| formula | space group | functional | density of states within about 0.4 eV of the Fermi level [states/eV per atom] |
|---|---|---|---|
| Tl-2201 (Tl-2201) | No. 139 | DFT-PBE | 0.125 |